DFT results

Q: What does HISS give for an N vacancy with added H near the interface of Si3N4 on the polar faces of GaN (in the GaN, 1.4 Å away from interface 1 with Si3N4, gallium face (0001)) (remark: one site in one model; a metastable level in HSE06; the glass itself may hold the carrier; the passivant doesn't stay bonded at the defect; its depth differs with its charge; the same calculation in HSE06 missed its lab check)?
A: The trap energy ET − EV for the +4/+3 transition, with respect to the GaN valence band is 0.64 eV and the trap energy ET − EV for the +3/+2 transition, with respect to the GaN valence band is 0.42 eV.